Task: estimate the ωB97M-V/SMD//B3LYP-D4 result for the aqueous cleavage of the Si-O bond of SiF3-OH by OH⁻ (3 further explicit waters, etchant at 1 mol/L, an alternative to the lowest path found, associative path) (remark: this method missed its lab check).
Answer: Gibbs free energy barrier at 25 °C (largest rise from the reactants or any preceding minimum) 68.0 kJ/mol